First-principles data

| formula | space group | theory | remark | energy of mixing from FePtNi2 and FeCoNi2 in the Pm structure [meV/atom] |
|---|---|---|---|---|
| Ni6Pt2CoFe3 | #6 | r2SCAN+rVV10 | doubtful: it includes the strain energy of another functional's geometry | 9.811 |